compound & symmetry & case & functional & result \\
\hline
Cd2ZnTe3 & P3m1 & (11-20) surface, 6.9 Å film & DFT-PBE & surface energy 0.2 J/m² \\
W5Mo2 intermetallic & Fmmm & (100) slab, 7.9 Å thick layer & DFT-PBE & surface energy 3.8 J/m² \\
ordered Al0.75Ga0.25P & P-43m & - & PBE0 & calculated band gap 3.0 eV \\
MnAsO3(11-20) surface & R3m & 10.9 Å thick layer & DFT-PBEsol & mean distance to the nearest neighbour 1.853 Å; distance between the film's outermost nuclei 10.57 Å; shortest distance between two atoms 1.785 Å \\